Computed values

- Zr5Ge4 (P63/mcm): r²SCAN bulk modulus B 130 GPa